CaSb2SnO6 (space group R3) by PBEsol -> elastic modulus C33 40.59 GPa, elastic modulus C44 21.05 GPa, ν_H 0.216, longitudinal sound velocity v_l (polycrystalline) 3.686 km/s, isotropic aggregate V_S 2.218 km/s, elastic-constant Debye temperature T_D 291.7 K
ScAuCu (space group Cmcm) by LDA -> average DOS within approximately ±0.2 eV of the Fermi level 0.533 states/eV per atom
Ti5WGa2 (space group I4/mmm) by PET-OMat-S (machine-learned potential) -> Hill shear modulus 47.14 GPa, E_VRH 125.8 GPa, elastic modulus C11 231.2 GPa, elastic modulus C12 59.89 GPa, elastic modulus C13 95.25 GPa, elastic modulus C33 179.8 GPa
Al2PAs (space group P-4m2), P = 2 GPa by PBEsol+D3(BJ) -> mean atomic volume 21 Å3/atom
FeOsRhGe (space group F-43m) by MS-PBEl -> total magnetic moment per atom 1.1 μ_B/atom
Cd3HgTe4 (space group R3m) by HSE06 -> unit-cell parameter a 4.642 Å, unit-cell parameter c 45.45 Å, volumetric mass density 6.157 g/cm^3, average nearest-neighbor distance 2.841 Å, min. Te–1NN distance 2.840 Å, distance from Te to its farthest first-shell neighbor 2.846 Å
BaSnS3 (space group R-3c) by HSE06 -> mean atomic volume 25 Å3/atom
SnGe3O6 (space group R3) by HSE06 -> calculated band gap 3.9 eV
Ba2TiPbO6 (space group Fm-3m) by MACE-MPA-0 (machine-learned potential) -> bulk modulus K 131 GPa
K2NaH2F (space group Cm), under biaxial strain of -2.4% in the (001) plane by DD-RSH-CAM -> calculated E_g^dir 6.849 eV
La2Ni8AlSi (space group Immm) by PBEsol -> E_form -0.5 eV atom⁻¹
CdSb2 (space group Pna21) by PET-OMat-S (machine-learned potential) -> E_form 0.0 eV atom⁻¹